First-principles data

DD-PBE0 on HSE06 geometries gives the C-Cu pair (C(O)–Cu(i)) in α-Al2O3 (charge +1, spin 1, about C1 symmetry, nucleus: Al with 5 O at 1.84 to 2.10 Å and 1 C at 1.97 Å, 1.97 Å from the atom with the most spin) (remark: the isotropic part lacks core polarization) an isotropic ²⁷Al HFCC of 15.7 MHz and a ²⁷Al anisotropic hyperfine constant b (A∥ = a + 2b) of 3.54 MHz.

HSE06 predicts that a substitutional Li impurity at the Al site (LiAl) in AlN (charge +1, spin 3/2, about C3v symmetry, nucleus: Al with 4 N at 1.87 to 1.91 Å, 3.14 Å from the atom with the most spin, mean of 3 alike) (remark: the isotropic part lacks core polarization) has an isotropic ²⁷Al HFCC of -2.26 MHz and a ²⁷Al anisotropic hyperfine constant b (A∥ = a + 2b) of 0.34 MHz.